Simulation summary

With PBE, we obtain for CsCl-type thorium monoarsenide(110) surface a surface energy σ of 0.94 J/m^2.

Calculations on Na3Ag3Bi2 (R-3m) with r2SCAN+rVV10 yield a formation energy from the elements of -0.23 eV atom⁻¹.

Calculations on TiN: the TiN(001) surface with 3 Al added and 1 N removed, structure 77db0d with our DFT code (PBEsol) yield an energy referenced to the starting point of 0.63 eV.

With r2SCAN, we obtain for the terbium iridium antimonide TbIrSb (#216) a formation energy from the elements of -0.94 eV atom⁻¹.

Calculations on the aluminum Σ = 11 (113) CSL boundary containing platinum and yttrium with VASP (PBEsol) yield a grain boundary formation energy of -0.042 J/m^2, a work of separation per unit area of 2.05 J/m^2 and an E<sub>seg</sub> of -0.248 eV per solute.

Calculations on ordered ZnPSe<sub>0.5</sub>S<sub>2.5</sub> (#12) with HSE06+D3 yield a computed band gap E<sub>g</sub> of 3.07 eV.

With r2SCAN, we obtain for the potassium barium vanadium oxide KBaVO<sub>4</sub> (#62) a net spin moment of 0.00 Bohr magnetons per atom.

With our DFT code (PBEsol), we obtain for Si: the Si(001) surface with 1 Br, 1 Cl, 1 Si and 1 H added, structure 4c6431 an energy referenced to the starting point of 0.59 eV.